DFT results

With PBEsol on rescaled r²SCAN geometries, we obtain for one chlorine atom introduced into the amorphous Ti₄₂C₁₇N₄₁ structure (in one cell, at the most stable site, with nearby atoms Ti 2.38, Ti 2.42, N 2.64, Ti 2.98 Å away, without zero-point energy) (remark: not checked against measurements; a learned potential made the glass) a solution energy E_sol at the lowest-energy site (per atom, referenced to Cl₂ gas) of -1.48 eV.
With RPBE on rescaled r²SCAN geometries, we obtain for one chlorine atom introduced into the amorphous Ir₄₅Ta₅₅ structure (in one cell, at the most stable site, with nearby atoms Ta 2.47, Ta 2.53, Ta 2.55, Ir 2.65, Ta 2.70 Å away, without zero-point energy) (remark: not checked against measurements; a most stable site has a host atom moved to another place, and a lower one may have been missed; a learned potential made the glass) a solution energy E_sol at the lowest-energy site (per atom, referenced to Cl₂ gas) of 1.33 eV.
With RPBE on rescaled r²SCAN geometries, we obtain for one helium atom introduced into the amorphous WSi₂ structure (mean over cells, without zero-point energy) (remark: not checked against measurements; a most stable site has a host atom moved to another place, and a lower one may have been missed; a learned potential made the glass) a solution energy at the most stable site per atom, from He gas of 1.31 eV.
Calculations on one hydrogen atom introduced into the amorphous Ru₇₂B₂₈ structure (mean over cells, without zero-point energy) with r2SCAN (remark: this method missed its lab check on diffusion barriers; a learned potential made the glass) yield a solution energy E_sol at the lowest-energy site (per atom, referenced to H₂ gas) of 0.02 eV.
Calculations on one hydrogen atom introduced into the amorphous Ru₃₇Ta₃₇N₂₆ structure (in one cell, at the most stable site, with nearby atoms Ru 1.68, Ta 2.01, Ta 2.10 Å away, without zero-point energy) with r2SCAN (remark: not checked against measurements; a learned potential made the glass) yield a solution energy E_sol at the lowest-energy site (per atom, referenced to H₂ gas) of -0.33 eV.
With PBEsol on rescaled r²SCAN geometries, we obtain for one carbon atom introduced into the amorphous W₂C structure (mean over cells, without zero-point energy) (remark: not checked against measurements; a learned potential made the glass) a heat of solution per atom at the most favorable site, relative to diamond of -0.18 eV.
Calculations on one nitrogen atom introduced into the amorphous Ta₅₀N₃₂O₁₈ structure (in one cell, at the most stable site, with nearby atoms Ta 2.06, Ta 2.11, Ta 2.14, Ta 2.20 Å away, without zero-point energy) with r2SCAN (remark: not checked against measurements; a cell of the glass isn't fully settled; a most stable site has a host atom moved to another place, and a lower one may have been missed; a learned potential made the glass) yield a solution energy E_sol at the lowest-energy site (per atom, referenced to N₂ gas) of -2.59 eV.
With r2SCAN, we obtain for one nitrogen atom introduced into the amorphous W₄N structure (in one cell, at the most stable site, with nearby atoms W 2.03, W 2.04, W 2.05, W 2.05, W 2.16 Å away, without zero-point energy) (remark: not checked against measurements; a learned potential made the glass) a solution energy E_sol at the lowest-energy site (per atom, referenced to N₂ gas) of -1.58 eV.
With r2SCAN, we obtain for one carbon atom introduced into the amorphous Ti₄₇N₃₃O₂₀ structure (in one cell, at the most stable site, with nearby atoms Ti 2.04, Ti 2.11, Ti 2.12, Ti 2.18, Ti 2.21, Ti 2.24 Å away, without zero-point energy) (remark: not checked against measurements; a most stable site has a host atom moved to another place, and a lower one may have been missed; a learned potential made the glass) a heat of solution per atom at the most favorable site, relative to diamond of -1.18 eV.
With PBEsol on rescaled r²SCAN geometries, we obtain for one nitrogen atom introduced into the amorphous TaC structure (in one cell, at the most stable site, with nearby atoms Ta 2.08, Ta 2.15, Ta 2.16, Ta 2.26, Ta 2.39 Å away, without zero-point energy) (remark: not checked against measurements; a cell of the glass isn't fully settled; a learned potential made the glass) a solution energy E_sol at the lowest-energy site (per atom, referenced to N₂ gas) of -1.66 eV.
With PBEsol on rescaled r²SCAN geometries, we obtain for one carbon atom introduced into the amorphous Ru₇₂B₂₈ structure (in one cell, at the most stable site, with nearby atoms Ru 2.01, Ru 2.02, Ru 2.04, Ru 2.08, Ru 2.09, Ru 2.28 Å away, without zero-point energy) (remark: not checked against measurements; a learned potential made the glass) a heat of solution per atom at the most favorable site, relative to diamond of 0.14 eV.
With RPBE on rescaled r²SCAN geometries, we obtain for an extra C atom in amorphous Ta75Si25 (mean over cells, without zero-point energy) (remark: not checked against measurements; the glass itself settled at a site, which makes this unsure; a most stable site has a host atom moved to another place, and a lower one may have been missed; a learned potential made the glass) a heat of solution per atom at the most favorable site, relative to diamond of -1.68 eV.
With PBEsol on rescaled r²SCAN geometries, we obtain for one sulfur atom introduced into the amorphous Ta₄N₅ structure (in one cell, at the most stable site, with nearby atoms Ta 2.38, Ta 2.46, Ta 2.53, Ta 2.90 Å away, without zero-point energy) (remark: not checked against measurements; a most stable site has a host atom moved to another place, and a lower one may have been missed; a learned potential made the glass) an incorporation energy per atom at the most stable site (triplet S₂ gas reference) of -1.43 eV.
Calculations on one carbon atom introduced into the amorphous Ru₈₀P₂₀ structure (in one cell, at the most stable site, with nearby atoms Ru 1.94, Ru 1.98, Ru 2.05, Ru 2.10, Ru 2.15, Ru 2.37 Å away, without zero-point energy) with PBEsol on rescaled r²SCAN geometries (remark: not checked against measurements; a learned potential made the glass) yield a heat of solution per atom at the most favorable site, relative to diamond of 0.54 eV.
Calculations on one hydrogen atom introduced into the amorphous Ta₅₀C₂₅N₂₅ structure (mean over cells, without zero-point energy) with r2SCAN (remark: not checked against measurements; a cell of the glass isn't fully settled; a learned potential made the glass) yield a solution energy E_sol at the lowest-energy site (per atom, referenced to H₂ gas) of -0.50 eV.